[rev-vdW-DF2 on r²SCAN+rVV10 geometries] OSG network (SiCOH) of composition Si22C22O33H66 with as many CH3 groups as silicon atoms, reaction Si-CH3 + HF → Si-F + CH4 of one molecule with one Si-CH3 bond, single site chosen for a low-energy transition state: bond length 1.85 Å, Si under attack with 2 O and 2 C neighbors, departing C with 3 H and 1 Si neighbors and angles to the bond of 111°, 111° and 113° (remark: not checked against measurements; the glass is a bond-switching model): energy of the molecule beside the bond before it reacts (relative to the free gas and the empty glass) = -0.46 eV
[r²SCAN on r²SCAN+rVV10 geometries] OH-containing amorphous SiO2 (OH/Si molar ratio 1/6, cell composition Si36O75H6), reaction Si-OH + H2 → Si-H + H2O of one molecule with one Si-OH bond, one representative site: d(Si–O) = 1.62 Å, ∠Si–O–H = 124°, attacked Si neighbors 4 O, leaving O neighbors 1 H + 1 Si (remark: not checked against measurements; the glass is a bond-switching model): energy of the molecule beside the bond before it reacts (relative to the free gas and the empty glass) = 0.13 eV
[rev-vdW-DF2 on r²SCAN+rVV10 geometries] a-SiOCN (11 at.% H, Si40O40N18C10H14 supercell), reaction Si-N + H2O → Si-OH + H-N of one molecule with one Si-N bond, cleavage of one typical 1.76 Å bond between the attacked Si (bonded to 2 O, 2 N) and N (bonded to 3 Si, at 119° and 124° to the cleaved bond) (remark: not checked against measurements; the glass is a bond-switching model; includes a lasting rearrangement of the glass): energy of the molecule beside the bond before it reacts (relative to the free gas and the empty glass) = -0.57 eV
[rev-vdW-DF2 on r²SCAN+rVV10 geometries] non-crystalline SrTiO3, reaction Sr-O + H2O → Sr-OH + H-O of one molecule with one Sr-O bond, one representative site: d(Sr–O) = 2.59 Å, attacked Sr neighbors 7 O, leaving O neighbors 1 Ti + 3 Sr, ∠Sr–O–X = 106°, 110°, 118° from this bond (remark: not checked against measurements; a learned potential made the glass; other bonds change too; the search is unsure in glasses with a metal): energy of the molecule beside the bond before it reacts (relative to the free gas and the empty glass) = -0.07 eV
[PBE0-D3(BJ) on r²SCAN+rVV10 geometries] amorphous SiO2 of ordinary density, built by bond switching, reaction Si-O + HF → Si-F + H-O of one molecule with one Si-O bond, at one 1.61 Å bond picked as typical, with the attacked Si bonded to 4 O, and the leaving O to 2 Si at an angle of 141° to the bond (remark: not checked against measurements; the glass is a bond-switching model): energy of the molecule beside the bond before it reacts (relative to the free gas and the empty glass) = -0.22 eV
[PBE0-D3(BJ) on r²SCAN+rVV10 geometries] Si30B8O72 model of borosilicate glass with four B for every 15 Si, reaction B-O + HF → B-F + H-O of one molecule with one B-O bond, one representative bond, r = 1.36 Å, attacked atom B (neighbors O ×3), leaving atom O (neighbors B ×1, Si ×1, bond angle 143°) (remark: not checked against measurements; the glass is a bond-switching model): energy of the molecule beside the bond before it reacts (relative to the free gas and the empty glass) = -0.29 eV
[PBE0-D3(BJ) on r²SCAN+rVV10 geometries] amorphous organosilicate dielectric (SiCOH) averaging 0.33 methyl groups per silicon atom (simulated as Si30C10O55H30), reaction Si-O + HF → Si-F + H-O of one molecule with one Si-O bond, attack at the Si of one SiO4 unit, 1.6 Å bond taken as typical, leaving O shared by 2 Si with a bridging angle of 164° (remark: not checked against measurements; the glass is a bond-switching model): energy of the molecule beside the bond before it reacts (relative to the free gas and the empty glass) = -0.35 eV
[r²SCAN on r²SCAN+rVV10 geometries] amorphous Si28B6P4O75 (BPSG, 3 B : 2 P : 14 Si), reaction Si-O + H2O → Si-OH + H-O of one molecule with one Si-O bond, attack at the Si of one SiO4 unit, 1.62 Å bond taken as typical, leaving O shared by 2 Si with a bridging angle of 143° (remark: not checked against measurements; the glass is a bond-switching model): energy of the molecule beside the bond before it reacts (relative to the free gas and the empty glass) = -0.14 eV